Computed values

coesite (silicon(IV) oxide) (space group #15)
functional: r2SCAN+D3(BJ)
mean electronic relative permittivity: 2.538
long-wavelength refractive index (mean over directions): 1.593
measured: refractive index = 1.59 (coesite, mean of principal indices); SiO2 (amorphous): electronic permittivity = 2.1

CaGe4O9 (space group #5), +1% biaxial strain in the (010) plane, other dimensions held
functional: r2SCAN+D3(BJ)-ATM
mean electronic relative permittivity: 3.280
long-wavelength refractive index (mean over directions): 1.811

SrAuSF (space group P4/nmm)
functional: r2SCAN
remark: doubtful
mean electronic relative permittivity: 5.916
long-wavelength refractive index (mean over directions): 2.432

SrCaMgP2 (space group #36)
functional: PBEsol
remark: doubtful
mean electronic relative permittivity: 8.322
long-wavelength refractive index (mean over directions): 2.885

LuGaNb2O8 (space group #8)
functional: r2SCAN+D3(BJ)-ATM
mean electronic relative permittivity: 4.203
long-wavelength refractive index (mean over directions): 2.050

27R-carborundum (space group #160), +1% uniaxial strain along [0001]
functional: r2SCAN+D3(BJ)
mean electronic relative permittivity: 6.643
long-wavelength refractive index (mean over directions): 2.577
birefringence (extraordinary less ordinary index): 0.061
measured: unstrained SiC (moissanite, P63mc): refractive index = 2.67; unstrained SiC (phase not stated): size of the birefringence = 0.043 (single crystal, at 589 nm); unstrained SiC (α): electronic permittivity = 6.7 (from n squared)

SrAg2S2 (space group I41/amd)
functional: PBEsol
mean electronic relative permittivity: 6.795
long-wavelength refractive index (mean over directions): 2.607

AgGaGeSe4 (space group #82), on the lattice of AgGaSiSe4
functional: PBEsol
remark: doubtful
mean electronic relative permittivity: 9.887
long-wavelength refractive index (mean over directions): 3.144

RbKNaRhH6 (space group #156)
functional: LDA
mean electronic relative permittivity: 2.964
long-wavelength refractive index (mean over directions): 1.722
birefringence (extraordinary less ordinary index): -0.027

GaAl2BP4 (space group #6)
functional: PBEsol
remark: doubtful
mean electronic relative permittivity: 9.825
long-wavelength refractive index (mean over directions): 3.134

CdAsO2Cl (space group #11)
functional: PBEsol
mean electronic relative permittivity: 4.561
long-wavelength refractive index (mean over directions): 2.136

NaLa2TaS3O3 (space group #7)
functional: PBEsol
mean electronic relative permittivity: 6.037
long-wavelength refractive index (mean over directions): 2.457